Calculated properties

## cubic V₃PtN in Pm3̄m
vdW-DF3-opt2 results
remark: without LO-TO splitting
highest phonon wavenumber at q = 0 (without LO–TO splitting): 717 cm⁻¹

## tetragonal LaTi₂Ni in P4/mmm
DFT-r2SCAN results
remark: without LO-TO splitting
highest phonon wavenumber at q = 0 (without LO–TO splitting): 232 cm⁻¹

## trigonal BaSrAl₂Ga₂O₈ in P3̄, -0.5% isotropic strain within the (0001) plane
DFT-r2SCAN results
remark: without LO-TO splitting
highest phonon wavenumber at q = 0 (without LO–TO splitting): 906 cm⁻¹

## Ag2O3 in Fdd2, -3% biaxial strain in the (100) plane
DFT-r2SCAN results
remark: without LO-TO splitting
highest phonon wavenumber at q = 0 (without LO–TO splitting): 609 cm⁻¹

## monoclinic Ba₃Pd₃Zn₃CdSi₂ in Cm
MACE-MPA-0 (machine-learned potential) results
remark: without LO-TO splitting
highest phonon wavenumber at q = 0 (without LO–TO splitting): 261 cm⁻¹

## orthorhombic TiNi₅ in Cmmm
DFT-PBEsol results
remark: without LO-TO splitting
highest phonon wavenumber at q = 0 (without LO–TO splitting): 282 cm⁻¹

## tetragonal Rb₂MoOBr₅ in I4mm, keeping the Cs₂MoOBr₅ lattice
DFT-HSE06 results
remark: without LO-TO splitting
highest phonon wavenumber at q = 0 (without LO–TO splitting): 1023 cm⁻¹

## orthorhombic Ca₂BiSb₂ in Immm, +2.4% biaxial (100) strain at constant perpendicular cell length
DFT-PBEsol results
remark: without LO-TO splitting
highest phonon wavenumber at q = 0 (without LO–TO splitting): 169 cm⁻¹

## tetragonal BaZnCd₃ in I4mm
DFT-HSE06 results
remark: without LO-TO splitting
highest phonon wavenumber at q = 0 (without LO–TO splitting): 127 cm⁻¹

## hexagonal V₃Mo₃Ge₂Si in P6̄2m
SevenNet-0 (machine-learned potential) results
remark: without LO-TO splitting
highest phonon wavenumber at q = 0 (without LO–TO splitting): 408 cm⁻¹

## monoclinic FeAsTe in P2₁/c, uniaxial strain ε = -2% along [010]
DFT-PBEsol results
remark: without LO-TO splitting
highest phonon wavenumber at q = 0 (without LO–TO splitting): 341 cm⁻¹

## SnGeSi4 in I-4m2
DFT-PBEsol results
remark: without LO-TO splitting
highest phonon wavenumber at q = 0 (without LO–TO splitting): 463 cm⁻¹

## monoclinic RbKAuAs in P2₁/m, -2.25% isotropic strain within the (010) plane
DFT-PBEsol results
remark: without LO-TO splitting
highest phonon wavenumber at q = 0 (without LO–TO splitting): 216 cm⁻¹

## rhombohedral Ni₅AuSn₆ in R3̄
SevenNet-l3i5 (machine-learned potential) results
remark: without LO-TO splitting
highest phonon wavenumber at q = 0 (without LO–TO splitting): 238 cm⁻¹

## monoclinic Cd₂HgZnSe₄ in Cm, -0.8% isotropic strain within the (001) plane
DFT-PBEsol results
remark: without LO-TO splitting
highest phonon wavenumber at q = 0 (without LO–TO splitting): 211 cm⁻¹

## monoclinic K₆Au₂IBr₃ in C2
DFT-HSE06 results
remark: without LO-TO splitting
highest phonon wavenumber at q = 0 (without LO–TO splitting): 132 cm⁻¹